Computed values

Crystal	Symmetry	Method	Reflectivity (450 nm) [%]	Reflectivity (550 nm) [%]	Reflectivity (633 nm) [%]	Reflectivity (650 nm) [%]
hexagonal Y5Sn3S	#193	r²SCAN	44	45	46	45
tetragonal BaPd2InSi	#129	r²SCAN	39	65	60	60
TiPt9Ga2	P4/mmm	r²SCAN	63	63	60	60
orthorhombic ScNi5P2	#71	r²SCAN	43	50	55	56
CaIn2Ga2	I4/mmm	r²SCAN	63	66	63	63
orthorhombic Ta2V3B6	#65	r²SCAN	48	51	54	55
hexagonal Hf6IrSe2	#189	r²SCAN	54	55	62	62
tetragonal TaCoRu2	#123	r²SCAN	62	60	59	58
cubic AgIn5Te8	#216	r2SCAN+rVV10	41	36	35	34
CaCu6Ga4	P-6m2	r²SCAN	55	69	73	73
La2PtZn7	P-4m2	r²SCAN	58	59	65	67
rhombohedral NiCu3	#166	r²SCAN	59	66	69	69
monoclinic Pt8Zn2Sb	#12	r²SCAN	56	60	62	62
tetragonal Pd7SnSb2	#139	r²SCAN	51	62	63	64
tetragonal Y3NbRu4	#123	r²SCAN	46	50	53	53
monoclinic Mg5Ga5Al2	#12	r²SCAN	80	79	79	79
Hf4ZnSnC2	P-6m2	r²SCAN	41	49	55	53
hexagonal Ba2Au3Sn6	#189	r²SCAN	58	57	59	60
tetragonal Y2ScCu	#99	r²SCAN	48	52	53	54
orthorhombic Na3Pt9B5	#63	r²SCAN	46	50	53	54
tetragonal Mn2Ni2IrPtAl2	#115	r²SCAN	44	46	50	50
cubic Mg2NiPd	#225	r²SCAN	54	63	63	63
orthorhombic MgPdZnIn	#47	r²SCAN	65	68	75	75
Y2Ni4In3	Cmce	r²SCAN	49	49	53	54
orthorhombic Sc2NiPt2Zn	#72	r²SCAN	56	59	59	59
orthorhombic Nb12CuSn3	#47	r²SCAN	55	57	62	62
tetragonal CaPd2Zn2	#139	r²SCAN	53	67	70	71
tetragonal Ca4ScZn5	#123	r²SCAN	51	48	46	51
orthorhombic LaPdZn4	#51	r²SCAN	55	60	61	61
orthorhombic Au2Al	#62	r²SCAN	65	66	67	67
trigonal Y2Sc3S4	#164	r²SCAN	33	50	60	61
tetragonal NbPt9In2	#123	r²SCAN	61	65	63	62